Simulation summary

monoclinic AgZnGaS3(010) surface (Cm), slab thickness = 5.7 Å
functional: LDA
IP: 6.0 eV

hexagonal Cd3SSe2(10-10) surface (P6_3mc), slab thickness = 3.7 Å
functional: r²SCAN
IP: 5.8 eV

orthorhombic In3As2Sb(110) surface (Cmc2_1), slab thickness = 4.3 Å
functional: PBEsol
IP: 5.2 eV

tetragonal In3Ga2As2Sb3(100) surface (I-4m2), slab thickness = 8.7 Å
functional: HSE06
IP: 4.8 eV

orthorhombic PbSnTe2 (Amm2), freestanding sheet, layer count 3
functional: LDA
remark: doubtful
IP: 3.9 eV

PbMn2Br6, freestanding sheet
functional: HSE03
IP: 7.3 eV

rhombohedral SrCdAsI (R-3m), freestanding sheet, thickness 1 layer
functional: r2SCAN+D3(BJ)
IP: 5.7 eV

tetragonal Li2O(001) surface (P4_2/mnm), slab thickness = 9.2 Å
functional: mTASK
IP: 4.6 eV

orthorhombic ZnTeMoO6 (P2_12_12), freestanding sheet, layer count 2
functional: HSE06+D3
IP: 8.7 eV

rhombohedral NaLaSe2(10-10) surface (R-3m), slab thickness = 12.5 Å
functional: HSE06
IP: 5.2 eV

trigonal La2SnI2 (P-3m1), freestanding sheet, layer count 2
functional: HSE06+D3
IP: 4.7 eV

hexagonal LaInO3(11-20) surface (P6_3/mmc), slab thickness = 7.6 Å
functional: PBEsol
IP: 5.2 eV

monoclinic Al2Te3(010) surface (Cc), slab thickness = 19.0 Å
functional: HSE06
IP: 5.6 eV

monoclinic BaScCuTe3(001) surface (P2_1/m), slab thickness = 9.2 Å
functional: PBEsol
IP: 4.7 eV

Bi3SbGa2Te9 (Cm), sheet, 2 layers
functional: rVV10
IP: 5.1 eV

HfSSe, freestanding sheet
functional: PBEsol
IP: 5.7 eV